Computed values

| Formula | Symmetry | Case | Method | Remark | Result |
|---|---|---|---|---|---|
| free-standing rutile (P42/mnm) GeO2(110) slab with 4 cation layers | - | 2×1 cell, on both faces each of 1 O replaced by 2 Cl, 36 Å² cell | r²SCAN+rVV10 | not checked against measurements | average cation Bader charge in cation layer 1 from the surface (averaged over both surfaces) 2.48 e; average cation Bader charge in cation layer 2 from the surface (averaged over both surfaces) 2.59 e |
| one N atom replacing one O atom in amorphous In-Ga oxide (In:Ga atomic ratio 1:5) | - | averaged across sites | HSE06 (relaxed in HSE06) | a learned potential made the glass; not checked against measurements, and a related check on crystals missed; the RPA puts such levels lower in energy | (+/-) thermodynamic transition level below the conduction band edge 1.23 eV |
| amorphous In-Ga-Zn-O (In:Ga:Zn = 4:1:1) | - | no defects introduced | HSE06 on r²SCAN geometries | such values missed their lab check; a learned potential made the glass | mean ¹⁷O QCC magnitude (C_Q, average of 7 quenched configurations) 3.43 MHz; mean absolute C_Q(¹⁷O), min. of 7 quenched samples 3.12 MHz; mean absolute ¹⁷O quadrupolar coupling constant C_Q (maximum of 7 quenched samples) 3.76 MHz; 1σ spread in mean magnitude of C_Q for ¹⁷O between 7 independently quenched samples 0.20 MHz; average absolute ⁶⁷Zn quadrupole coupling constant C_Q over 7 quenched models 22.8 MHz; minimum mean magnitude of the ⁶⁷Zn nuclear quadrupole coupling constant C_Q over 7 quenched samples 17.7 MHz |
| 2H-MoS2 | P63/mmc | Cl on S's site next to N on S's site, 2H polytype, at the measured lattice, charge 0, atom: N with 3 Mo at 1.99 to 2.00 Å, part of the defect | r²SCAN ΔSCF | such values missed their lab check | N 1s BE shift referenced to the nitrogen-on-sulfur defect with charge -1 0.63 eV; initial-state term of ΔEB(N 1s) (reference: N on the S site, defect charge -1) 0.60 eV; core-hole screening contribution to the N 1s binding-energy shift with respect to substitutional N_S with charge -1 0.03 eV |
| MoCl5 on θ-TaN(0001) carrying a complete NH overlayer in the lattice sites of the next N layer | - | 1.12 intact molecules per nm² | r²SCAN+rVV10 | the program warned about an electronic state; an idealized termination | energy cost of deforming the surface to its adsorbed geometry 0.10 eV; E(adsorbate in adsorbed geometry) − E(relaxed free adsorbate) 0.30 eV; interaction energy (E_int) of the distorted fragments, adsorbate and surface -2.48 eV; nonlocal dispersion component of E_ads -0.52 eV; ΔZPE_ads 0.00 eV; highest normal-mode wavenumber of the adsorbate in the harmonic approximation 444 cm^-1 |
| the reaction CHCCO* → CHC* + CO* on Rh(100) | - | - | optB88-vdW//rev-vdW-DF2 | not checked against measurements | ΔrE for separately adsorbed species -0.93 eV |
| Ge(111), with one Cl on each top Ge atom, after adsorbing 4.8 Cl per nm² | - | reaction Cl(g) → Cl(surface), 1.25 nm² cell | RPBE//r²SCAN+rVV10 | r2SCAN+rVV10 missed its lab check on metals; a rebuilt layer, which a real surface needn't reach | avg. reaction energy, zero to current coverage -2.14 eV |
| Ru (elemental ruthenium) | P6_3/mmc, hexagonal | ordered alloy with antimony at a site fraction x = 1/16 on the ruthenium sublattice, Ru15Sb (P-6m2), uncharged cell, stretched in the [0001] direction with all other strains free to relax | r2SCAN | run without spin, though a magnetic state lies lower at the highest stress | ΔV/V0 at 1% tensile strain 0.5 %; ΔV/V0 at 2.5% tensile strain 1.3 %; ΔV/V0 at 5% tensile strain 2.8 %; ΔV/V0 at 7.5% tensile strain 4.4 %; ΔV/V0 at 8.8% tensile strain 5.2 %; ΔV/V0 at 10% tensile strain 6.0 % |
| amorphous In-Ga-Zn oxide (In:Ga:Zn = 1:3:6) | - | Zn atom (neighbours O at 1.90, 1.90 and 2.00 Å; H at 1.63 Å; nearest metal Zn at 2.82 Å; 1.63 Å from the defect) at interstitial H (charge -1; as H on metal; nearest metals Zn at 1.6 Å, Zn at 1.7 Å, Zn at 2.8 Å, Zn at 2.8 Å and Ga at 2.9 Å) | LAK on r²SCAN geometries | such values missed their lab check; a learned potential made the glass; usually not the lowest form at this charge; includes a lasting rearrangement of the glass | C_Q(⁶⁷Zn) 8.3 MHz; EFG tensor asymmetry 0.81 |
| amorphous indium zinc oxide with an atomic In:Zn ratio of 2:1 | - | O atom (neighbours In at 2.10 Å (which has 5 O), In at 2.15 Å (3 O), In at 2.20 Å (6 O); 3.15 Å from the defect) at an O vacancy (charge 0; the missing O was bonded to 3 In; nearest metals In at 1.6 Å, In at 2.0 Å, In at 2.4 Å, Zn at 3.1 Å and In at 3.5 Å) | r²SCAN ΔSCF | not checked against measurements; a learned potential made the glass | ΔEB(O 1s) with respect to the pristine-film O average -0.18 eV |
| alpha-Al2O3 | R-3c | Cl on O's site next to Zr on Al's site, charge 0, spin 1, about C1 symmetry, nucleus: Al with 6 O at 1.82 to 2.00 Å, 3.72 Å from the atom with the most spin | r²SCAN on HSE06 geometries | the ground state is unsure | ²⁷Al quadrupolar coupling constant -3.77 MHz; integrated spin magnetization in the atom's Voronoi volume 0.004 electrons |
| Cd-doped 4H-SiC (P6₃mc, 1.3×10²¹ cm⁻³, 2.78% of C sites substituted) | - | periodically repeated neutral dopants, h site coordinated by 4 Si, r2SCAN lattice constants of the pristine host, site symmetry 3m, no SOC | HSE06 on r²SCAN geometries | not checked against measurements; another form is close in energy, and other methods may prefer it | Cd contribution to the conduction band minimum 7.7 %; conduction band edge spin splitting (minority minus majority) 0.018 eV |
| antiparallel bilayer of GaSe-type GaTe in AbbA AccA stacking | - | sites labeled bottom to top, uppercase for anions and lowercase for cations | optB86b-vdW | not checked against measurements; sensitive to the choice of valence shells | stacking energy relative to AbbA BaaB 87.88 meV per unit cell; vdW gap d_vdW (atomic plane to atomic plane) 4.206 Å |
| hydrogen interstitial (H_i) in a-In-Sn-Zn-O with In:Sn:Zn = 1:1:1 | - | sample mean | HSE06 | a learned potential made the glass; not checked against measurements; the RPA puts such levels lower in energy | charge transition level ε(+1/-1) below the CBM using the lowest-energy site of each charge state (-1 state restricted to the hydride) -1.25 eV |
| amorphous gallium zinc oxide with an atomic Ga:Zn ratio of 5:1 | - | O atom (of a hydroxyl; neighbours Ga at 1.86 Å (which has 4 O), Ga at 1.90 Å (5 O); H at 0.983 Å; 0.98 Å from the defect) at interstitial H (charge +1; as a hydroxyl; nearest metals Ga at 2.4 Å, Ga at 2.6 Å, Ga at 2.6 Å, Ga at 2.8 Å and Ga at 3.4 Å) | r²SCAN with half a core hole | such values missed their lab check; a learned potential made the glass; includes a lasting rearrangement of the glass | chemical shift of the O K absorption edge onset vs. the same atom with the defect absent 1.49 eV; centre-of-gravity shift of the O K-edge absorption spectrum with respect to the same atom in the defect-free cell 1.32 eV |
| hydrogenated amorphous carbon (a-C:H) with 36% H (modelled as C96H54) | - | reaction C-C + HBr → C-Br + H-C of one molecule with one C-C bond, at one 1.58 Å bond picked for a low transition state, with the attacked C bonded to 4 C, and the leaving C to 1 H and 2 C at angles of 110° and 125° to the bond | PBE0-D3(BJ) on r²SCAN+rVV10 geometries | the glass is a bond-switching model; the molecule is no longer intact at the start | calculated Eg (supercell, Γ, pre-reaction complex) 2.34 eV |
| the reaction 1.723 W(s) + HCOOH(g) → 0.04255 W17O47(s) + WC(s) + H2(g) | - | - | rev-vdW-DF2 | not checked against measurements | electronic contribution to the reaction energy -2.75 eV; Gibbs free energy of reaction at 200 °C and 1 bar partial pressure of each gas -2.60 eV; Gibbs free energy of reaction at 300 °C and 1 bar partial pressure of each gas -2.52 eV; Gibbs free energy of reaction at 400 °C and 1 bar partial pressure of each gas -2.45 eV |
| amorphous HfO2 with 6.7 OH per nm² | - | S atom (bonded to 4 F) of intact adsorbed SF4, coverage 0.84 per nm² | HSE06 ΔSCF on r²SCAN+rVV10 geometries | not checked against measurements; one small patch, and a learned potential made the glass; less sure, as electrons probably drifted into a level that the hole pulls down | ΔBE(S 2p3/2) vs. gas-phase SF4 (reference S bonded to 4 F) -2.14 eV |
| MoCl4* dissociation to MoCl3* + Cl* on Cl/Mo(321) with an initial coverage of 7.2 Cl atoms/nm² | - | in-plane cell area 1.11 nm² | harmonic transition-state theory on r²SCAN+rVV10//rev-vdW-DF2 | the same calculation in rev-vdW-DF2 missed its lab check on clean surfaces' barriers; the saddle has no imaginary mode on a rigid slab; the layer rearranges into a higher form than its reference, and a lower one may exist; the saddle is mainly another motion than the bond's breaking; may be too fast, as any rise to the separated fragments isn't counted | log10 of the probability of reaction per impinging gas molecule at 300 °C, provided the layer does not block it 0.0 |
| β-Si3N4(0001) with 6.0 NH2 and 6.0 NH per nm² | - | etch step (*N)2TiF2 + HF(g) + H2O(g) → (*N)TiF3 + *NH + H2O(g) (HF breaking the Ti-N back bond, with H2O as the proton's relay; once the site has reacted with 1 HF; Ti in place of the reacting Si atom; the site also has a dative bond to *NH2), 1.50 nm² cell | r²SCAN+rVV10 | not checked against measurements; a proton is already shared or passed in the adsorbed state | combined adsorption energy of the two reactant molecules before reaction (negative = exothermic) -1.49 eV |
| MgZnO2 in space group Pmc2₁ doped to 1.3×10²¹ cm⁻³ with Sb on the Zn sublattice (6.25% of sites) | - | ordered alloy host, neutral periodic dopants, undoped r2SCAN lattice kept, Wyckoff site symmetry m, no SOC | LAK on r²SCAN geometries | not checked against measurements; another form is close in energy, and other methods may prefer it | Fermi level referenced to the CBM in the charged, jellium-compensated undoped cell with as many conduction electrons 1.086 eV |
| cubic C (carbon) | Fd-3m, cubic | Mg_{C}-Be_{C} complex, charge +1, spin 1/2, about Cs symmetry, nucleus: C with 3 C at 1.48 to 1.52 Å and 1 Mg at 2.02 Å, with the most spin, mean of 2 alike | PBEsol on HSE06 geometries | - | isotropic HFCC for ¹³C 49.6 MHz; ¹³C anisotropic hyperfine parameter b (A∥ = a + 2b) 34.7 MHz; integrated spin magnetization in the atom's Voronoi volume 0.297 electrons |
| wurtzite aluminium nitride | - | Ti_{Al}-S_{N} complex, charge +1, spin 1/2, about Cs symmetry, nucleus: Al with 4 N at 1.86 to 1.94 Å, 2.76 Å from the atom with the most spin, mean of 2 alike | r²SCAN on HSE06 geometries | - | integrated spin magnetization in the atom's Voronoi volume 0.010 electrons |
| amorphous In-Ga-Zn-O (In:Ga:Zn = 1:4:1) | - | O atom (bonded to 3 Ga and 1 Zn; 3.50 Å from the defect) at interstitial H (charge +1; as a hydroxyl; nearest metals Zn at 2.5 Å, Ga at 2.5 Å, Ga at 2.6 Å, Zn at 2.6 Å and Ga at 2.7 Å) | LAK on r²SCAN geometries | such values missed their lab check; a learned potential made the glass | ¹⁷O C_Q -3.24 MHz |